Calculated properties

- BaO₆Sb₂ (#162): HSE06 calculated minimum direct band gap 4.94 eV, calculated energy gap including spin-orbit interaction 4.83 eV